Calculations on Co3Ge2 [R-3m] with LDA+SOC yield a net magnetic moment of 0.10 μB per atom.
Calculations on a (010) film of MgOsO4 (about 13 Å thick ({110} on the underlying tetragonal axes), with S for the outermost O) with r2SCAN yield a net magnetic moment of 0.12 μB per atom.